Computed values

Crystal & Symmetry & Functional & Result \\
\hline
Na4Ce3TbS8 & R-3m & r²SCAN & total magnetization excluding the 4f moments of terbium 3 μB per formula unit; magnetic polarization J without the 4f moments of terbium 0.090 T \\
GdTbO₂S & P3m1 & r²SCAN & total magnetization excluding the 4f moments of terbium 0.00 μB per formula unit \\